{"compound": "hydroxylated m-ZrO₂(1̄11) surface (4.5 bridging OH/nm²)", "system": "reaction O-H* + Ru(EtCp)2 → O-Ru(EtCp)* + EtCpH (Ru(EtCp)2 = bis(ethylcyclopentadienyl)ruthenium) at a full inhibitor layer of 3-hexyne (bound by hexyne + H* → C6H11*; 3.0 per nm²), 1.33 nm² slab cell, gas phase at 10 Pa", "method": "transition-state theory on optB88-vdW//r²SCAN+rVV10", "remark": "not checked against measurements; from a constrained structure, not a true saddle; the final products' energy is unknown; with estimated vibrations", "log10 of the net rate per site in s⁻¹, ignoring competing reactions (150 °C)": -57.1, "log10 of the net rate per site in s⁻¹, ignoring competing reactions (250 °C)": -46.5, "log10 of the net rate per site in s⁻¹, ignoring competing reactions (350 °C)": -39.4}
{"compound": "slab model of the tetragonal Hf₀.₅Zr₀.₅O₂ (110) surface (P42/nmc, free-standing, 6 cation layers)", "system": "Miller indices referred to a 3.6 × 3.6 × 5.2 Å cell, alternating Hf and Zr planes, 1 O each replaced by 2 F per surface per 26 Å² cell", "method": "r²SCAN+rVV10", "remark": "not checked against measurements; it may have no barrier to the lower form; only metastable; the k-mesh can miss a band edge", "ionisation energy (face with the higher vacuum level) [eV]": 8.27, "ionisation energy (face with the lower vacuum level) [eV]": 8.20, "electron affinity (face with the higher vacuum level) [eV]": 3.94, "electron affinity (face with the lower vacuum level) [eV]": 3.88, "calculated band gap (counting any surface states) [eV]": 4.3}
{"compound": "gas-phase reaction e + InH₂(NH₃) → NH₃⁺ + InH₂ + 2e", "method": "PBE0-D3(BJ)//ωB97X-D3(BJ)", "remark": "not checked against measurements", "thermochemical threshold energy at 0 K [eV]": 10.61}
{"compound": "an N vacancy near the interface of Si3N4 on the polar faces of GaN", "system": "1.5 Å into the amorphous Si3N4 from interface 1, the Ga face, (0001), of GaN against Si3N4, at a site bonded to 1 Ga + 2 Si", "method": "TASK", "remark": "one site in one model; the defect moves or rebonds away from this site; the same calculation in HSE06 missed its lab check", "transition level above valence band of GaN (+1/-1) [eV]": 1.70}